Calculated properties

LC-ωPBE-D3(BJ)/SMD//B3LYP-D4 with no outer waters run on aqueous conversion of [Ce(HSO4)(H2O)7]²⁺ (square antiprismatic, doublet, ligand bound by 1 sulfuryl O, protonated at sulfuryl O) to [Ce(HSO4)(H2O)7]²⁺ (capped square antiprismatic, doublet, ligand bound by 2 sulfuryl O, protonated at sulfuryl O), ligand, in any protonation state: sulfate (remark: not checked against measurements) finished: standard Gibbs energy change at 25 °C = 7.8 kJ/mol
r2SCAN-D4/SMD//B3LYP-D4 with no outer waters run on aqueous conversion of [Ru(C4H4O6)(H2O)4]⁺ (octahedral, doublet, ligand bound by 1 alcohol O and 1 carboxyl O, protonated at alcohol O and carboxyl O) to [Ru(C4H5O6)(OH)(H2O)4]⁺ (octahedral, doublet, ligand bound by 1 carboxyl O, protonated at alcohol O ×2 and carboxyl O), balanced by liquid water; ligand, in any protonation state: L-tartrate (remark: not checked against measurements) finished: standard Gibbs energy change at 25 °C = 16.8 kJ/mol
LC-ωPBE-D3(BJ)/SMD//B3LYP-D4 with no outer waters run on formation of trigonal bipyramidal [WO2(OH)2(H2O)] (singlet) from distorted octahedral [WO2(OH)2(H2O)2] (singlet) in water, balanced by liquid water (remark: not checked against measurements) finished: standard Gibbs energy change at 25 °C = -0.4 kJ/mol
LC-ωPBE-D3(BJ)/SMD//B3LYP-D4 with no outer waters run on aqueous conversion of [Ti(C5H7O2)(OH)3(H2O)] (distorted octahedral, singlet, ligand bound by 2 carbonyl O) to [Ti(C5H7O2)(OH)3] (trigonal bipyramidal, singlet, ligand bound by 2 carbonyl O), balanced by liquid water; ligand, in any protonation state: acetylacetonate (remark: not checked against measurements) finished: standard Gibbs energy change at 25 °C = 1.4 kJ/mol
ωB97M-V/SMD//B3LYP-D4 with 12 explicit outer waters and a learned potential's vibrations run on aqueous conversion of [Co(NH3)2(OH)(H2O)3]⁺ (octahedral, quartet) to [Co(NH3)2(OH)(H2O)]⁺ (tetrahedral, quartet), balanced by liquid water (remark: not checked against measurements; unsure by about 10 kJ/mol) finished: standard Gibbs energy change at 25 °C = 23.0 kJ/mol
ωB97M-V/SMD//B3LYP-D4 with no outer waters run on the aqueous conversion of [Ti(NH3)(OH)4] (trigonal bipyramidal, singlet) to [Ti(NH3)(OH)4(H2O)] (octahedral, singlet), balanced by liquid water (remark: not checked against measurements) finished: standard Gibbs energy change at 25 °C = 12.3 kJ/mol
ωB97M-V/SMD//B3LYP-D4 with no outer waters run on aqueous conversion of [Ga(C3H3O4)(H2O)5]²⁺ (octahedral, singlet, ligand bound by 1 carboxyl O, protonated at carboxyl O) to [Ga(C3H3O4)(H2O)4]²⁺ (octahedral, singlet, ligand bound by 2 carboxyl O, protonated at carboxyl O), balanced by liquid water; ligand, in any protonation state: malonate (remark: not checked against measurements) finished: standard Gibbs energy change at 25 °C = 4.7 kJ/mol
LC-ωPBE-D3(BJ)/SMD//B3LYP-D4 with no outer waters run on aqueous conversion of [SbCl3(OH)]⁻ (seesaw, singlet) to [SbCl3(OH)(H2O)]⁻ (square pyramidal, singlet), balanced by liquid water (remark: not checked against measurements) finished: standard Gibbs energy change at 25 °C = 13.9 kJ/mol